{"formula": "LaSc3As4S4", "sg": "Pm", "xc": "MACE-MPA-0 (machine-learned potential)", "formation energy [eV/atom]": -1.3}
{"formula": "La2W2C3", "sg": "C2/m", "xc": "SevenNet-l3i5 (machine-learned potential)", "formation energy [eV/atom]": -0.3}
{"formula": "ordered Zn0.25Hg0.75Te", "sg": "No. 215", "xc": "BEEF-vdW", "formation energy [eV/atom]": -0.1}
{"formula": "Sn2MgP2", "sg": "No. 36", "xc": "GGA-PBEsol", "formation energy [eV/atom]": -0.2}
{"formula": "Cs2NbBr6", "sg": "C2/m", "xc": "GGA-PBEsol", "formation energy [eV/atom]": -1.5}
{"formula": "HgAuTa4C2", "sg": "No. 187", "xc": "WC", "remark": "doubtful: it includes the strain energy of another functional's geometry", "formation energy [eV/atom]": -0.5}
{"formula": "ordered CdSe0.375Te0.625", "sg": "No. 156", "xc": "SevenNet-0 (machine-learned potential)", "formation energy [eV/atom]": -0.5}
{"formula": "La4Ru3Cu", "sg": "Pmm2", "xc": "optB88-vdW", "remark": "doubtful: it includes the strain energy of another functional's geometry", "formation energy [eV/atom]": -0.2}
{"formula": "Ni6PtSn", "sg": "No. 123", "xc": "AM05", "remark": "doubtful: it includes the strain energy of another functional's geometry", "formation energy [eV/atom]": -0.1}
{"formula": "Ga4Pt4PdNi3", "sg": "No. 8", "xc": "GGA-PBEsol", "formation energy [eV/atom]": -0.4}
{"formula": "MoAsF6", "sg": "No. 148", "xc": "WC", "remark": "doubtful: it includes the strain energy of another functional's geometry", "formation energy [eV/atom]": -2.1}
{"formula": "Ti2MoGa2", "sg": "P4/mbm", "xc": "vdW-DF3-opt1", "formation energy [eV/atom]": -0.4}
{"formula": "MgHg2Be2Te5", "sg": "I-4m2", "xc": "GGA-PBEsol", "formation energy [eV/atom]": -0.3}
{"formula": "CrZn2O4", "sg": "No. 15", "xc": "GGA-PBEsol", "formation energy [eV/atom]": -1.5}
{"formula": "C4H7BrINS2", "sg": "No. 9", "xc": "LDA", "remark": "doubtful: it includes the strain energy of another functional's geometry", "formation energy [eV/atom]": -0.2}
{"formula": "CaO2", "sg": "Fm-3m", "xc": "SCAN", "remark": "doubtful: it includes the strain energy of another functional's geometry", "formation energy [eV/atom]": -1.4, "lab value": "CaO2 (tetragonal, I4/mmm): formation enthalpy -659 kJ/mol, or -2.28 eV/atom"}
{"formula": "BiAlF6", "sg": "R-3", "xc": "GGA-PBEsol", "formation energy [eV/atom]": -3.0}
{"formula": "Mn2CaO8", "sg": "No. 164", "xc": "r2SCAN+D3(BJ)", "formation energy [eV/atom]": -1.6}
{"formula": "AlCo8Ti3", "sg": "No. 156", "xc": "MACE-MPA-0 (machine-learned potential)", "formation energy [eV/atom]": -0.3}
{"formula": "Co2MgCa2", "sg": "No. 71", "xc": "BEEF-vdW", "formation energy [eV/atom]": 0.1}
{"formula": "Ga4BP5", "sg": "No. 160", "xc": "PET-OMAD-S (machine-learned potential)", "formation energy [eV/atom]": -0.3}
{"formula": "Pt5Co3Ti", "sg": "No. 44", "xc": "r²SCAN", "formation energy [eV/atom]": -0.4}
{"formula": "RhCoCr4", "sg": "No. 216", "xc": "MS-B86bl", "formation energy [eV/atom]": 0.2}
{"formula": "Hf2SnO", "sg": "Cc", "xc": "HSE", "formation energy [eV/atom]": -1.4}